First-principles data

At the DFT (PBE) level, PdAuSnSb (space group P3m1) shows an atomic volume of 22.7 Å^3/atom.
According to DFT (PBEsol), Hf2TiSi3 (space group No. 164) (remark: without LO-TO splitting) has a top zone-centre optical mode of 395 cm⁻¹.
According to DFT (PBEsol), TiCuAl (space group No. 107) (remark: without LO-TO splitting) has a top zone-centre optical mode of 305 cm⁻¹.
According to DFT (PBEsol), KI (space group Fm-3m) (at 4 GPa) has a lattice parameter a of 6.563 Å, a ρ of 3.901 g/cc, an average nearest-neighbor distance of 3.281 Å, a shortest K–X distance (X in the first shell) of 3.281 Å, a maximum first-shell K–neighbour separation r_max of 3.281 Å and a volumetric strain of -18.12 %. Measurements on KI (Fm-3m) at ambient pressure find a = 7.06 Å and a density of 3.123 g/cm³.
According to DFT (PBEsol), TiTaGe2 (space group P4mm) has a directionally averaged resistivity–mean free path product of 9.926 10⁻¹⁶ Ω m², an in-plane ρ0 × λ (⊥ c) of 8.229 10⁻¹⁶ Ω m², a ρλ along the c-axis of 16.89 10⁻¹⁶ Ω m², a VRH Poisson's ratio of 0.262, a speed of sound (longitudinal, polycrystalline) of 5.199 km/s and an aggregate shear-wave velocity VS of 2.953 km/s.
According to DFT (LDA), LaSn2Pb (space group P4/mmm) has an E_form of -0.60 eV atom⁻¹.
At the DFT (PBEsol) level, Li3Sb (space group Fm-3m) shows a lowest optical phonon frequency at Γ (imaginary shown as negative) of 176.3 cm⁻¹.
At the DFT (PBEsol) level, rock-salt ScSe (space group Fm-3m) (+0.75% uniaxial strain along [110]) shows a ρ of 5.231 g/cc, an average nearest-neighbor distance of 2.697 Å, a shortest Se–X distance (X in the first shell) of 2.697 Å, a maximum first-shell Se–neighbour separation r_max of 2.701 Å and an average transverse strain of -0.258 %.